Computed values

## elementary step CpH* → (Cp)* + H* on the Si termination of CoSi₂(111)
RPBE//rev-vdW-DF2 results
remark: not checked against measurements
ΔE of reaction with adsorbates at infinite separation: 0.04 eV

## NiSi (nickel monosilicide) in Pnma, MnP-type, b < a < c, uniaxial strain perpendicular to (100), transverse lattice vectors fixed
r2SCAN results
separation of the neighboring nickel atoms pulled apart most under tensile loading to 0% strain: 2.644 Å
separation of the neighboring nickel atoms pulled apart most under tensile loading to 1.2% strain: 2.673 Å
separation of the neighboring nickel atoms pulled apart most under tensile loading to 3% strain: 2.718 Å
separation of the neighboring nickel atoms pulled apart most under tensile loading to 6% strain: 2.793 Å
separation of the neighboring nickel atoms pulled apart most under tensile loading to 9% strain: 2.868 Å
separation of the neighboring nickel atoms pulled apart most under tensile loading to 12% strain: 2.942 Å